Formula  Symmetry  System  Method  Result
Ge3P5  C2/m  temperature: 300  HSE  phonon thermal conductivity along c at room temperature from Boltzmann transport calculations with the HSE06 hybrid functional 3.64 W/(m·K)
α-Ga<sub>4</sub>GeO<sub>8</sub>  -  temperature: 300  HSE  phonon thermal conductivity along c at room temperature from Boltzmann transport calculations with the HSE06 hybrid functional 12.64 W/(m·K); relative increase in HSE06 κ<sub>ph</sub> at room temperature with all elements monoisotopic 1.2 %
cubic Mg<sub>6</sub>SiO<sub>8</sub>  Fm-3m  temperature: 300  HSE  phonon thermal conductivity along c at room temperature from Boltzmann transport calculations with the HSE06 hybrid functional 16.09 W/(m·K); relative increase in HSE06 κ<sub>ph</sub> at room temperature with all elements monoisotopic 3.1 %
tetragonal Zn<sub>2</sub>SnON<sub>2</sub>  I-4m2  temperature: 300, grain: 20  HSE  phonon thermal conductivity along c at room temperature from Boltzmann transport calculations with the HSE06 hybrid functional 39.87 W/(m·K)